Simulation summary

| Crystal | Symmetry | System | Method | Remark | Result |
|---|---|---|---|---|---|
| TaNb₃V₂C₃ | P3m1 | - | GAM | - | N(E) within ~0.4 eV of EF 0.528 states/eV per atom |
| Ga₃Bi | P4mm | - | HSE06 | doubtful | N(E) within ~0.4 eV of EF 0.410 states/eV per atom |
| WMoSTe₃ | Pm | neutral vacant S site (next to 2 Mo and 1 W), cell size N_atoms = 24 | SG4 | - | N(E) within ~0.4 eV of EF 0.399 states/eV per atom |
| Ti₄GaN₂ | Cmcm | O-on-N substitution, 25% O substitution | r²SCAN | - | N(E) within ~0.4 eV of EF 0.489 states/eV per atom |
| NbTi₃O₈ | Pmm2 | Cl-on-O substitution (site 2 of 6), substituted fraction x = 1/16 | HSE06 | - | N(E) within ~0.4 eV of EF 0.179 states/eV per atom |
| LaIr₂GeP | P4/nmm | neutral vacant P site, cell size N_atoms = 30 | r²SCAN | - | N(E) within ~0.4 eV of EF 0.476 states/eV per atom |
| Hf₆Al₂N | Fm3̄m | - | optB88-vdW | - | N(E) within ~0.4 eV of EF 0.747 states/eV per atom |
| V₃FePt₁₂ | P4/mmm | - | r²SCAN | - | N(E) within ~0.4 eV of EF 0.858 states/eV per atom; spin polarisation in the vicinity of the Fermi level 34.28 %; Hill-averaged shear modulus GH 109.0 GPa; E_Hill 285.5 GPa; C11 357.1 GPa; C12 193.1 GPa |
| Ru2CuO6 | P42/mnm | - | HSE06 | - | N(E) within ~0.4 eV of EF 0.408 states/eV per atom |
| Zr₃PtN | Cmcm | neutral vacant Zr site (15-fold site), cell size N_atoms = 30 | r²SCAN | - | N(E) within ~0.4 eV of EF 0.596 states/eV per atom |
| TiCoGe | P31m | Mo-on-Ge substitution (next to 3 Co and 6 Ti), substituted fraction x = 1/9 | r2SCAN+rVV10 | - | N(E) within ~0.4 eV of EF 0.716 states/eV per atom; spin polarisation in the vicinity of the Fermi level 0.57 %; total spin magnetic moment of the cell 1.932 μB; highest spin magnetic moment among all atomic sites 0.587 μB |
| Sr₂CaPd₃Sb₄ | P4̄m2 | neutral antisite Pd on the Sb sublattice (site 2 of 3), cell size N_atoms = 30 | HSE06 | - | N(E) within ~0.4 eV of EF 0.351 states/eV per atom |
| La2RuFeSi4 | Amm2 | neutral Fe-on-Si antisite (site 2 of 4), 32-atom cell | PBEsol | - | N(E) within ~0.4 eV of EF 0.645 states/eV per atom; spin polarisation in the vicinity of the Fermi level -6.19 %; total spin magnetic moment of the cell 4.263 μB; highest spin magnetic moment among all atomic sites 2.011 μB |
| Ba₅SnGe₂ | Fmmm | - | HISS | - | N(E) within ~0.4 eV of EF 0.237 states/eV per atom |
| Ca₄LaSe₅ | I4/mmm | - | r2SCAN+SOC | - | N(E) within ~0.4 eV of EF 0.189 states/eV per atom |
| Ca₂Au₃InGa₄ | P4̄m2 | neutral Ca interstitial, cell size N_atoms = 30 | r²SCAN | - | N(E) within ~0.4 eV of EF 0.363 states/eV per atom |
| Cr₃GaN | R3̄m | - | r2SCAN+SOC | - | N(E) within ~0.4 eV of EF 0.909 states/eV per atom |
| Co₄Si₅ | P2₁/m | Ir-on-Co substitution (site 2 of 4), substituted fraction x = 1/16 | HSE03 | - | N(E) within ~0.4 eV of EF 0.166 states/eV per atom |
| Pd₁₅CuIn₄ | P4/mmm | neutral vacant Pd site (site 6 of 6), cell size N_atoms = 40 | PBEsol | - | N(E) within ~0.4 eV of EF 0.778 states/eV per atom |
| Y3InN | Pm-3m | - | r2SCAN+rVV10 | - | N(E) within ~0.4 eV of EF 0.395 states/eV per atom |
| GaAl₂N₂P | P3m1 | neutral vacant N site (next to 1 Al and 3 Ga), cell size N_atoms = 24 | HISS | - | N(E) within ~0.4 eV of EF 0.115 states/eV per atom |
| HfTi7N4 | Imm2 | - | HISS | - | N(E) within ~0.4 eV of EF 0.339 states/eV per atom |
| Sc₄Ir₂PdZn | R3̄m | - | BEEF-vdW | - | N(E) within ~0.4 eV of EF 0.599 states/eV per atom |
| Sr₂PtCu₃As₄ | P4̄m2 | - | HSE06 | - | N(E) within ~0.4 eV of EF 0.324 states/eV per atom |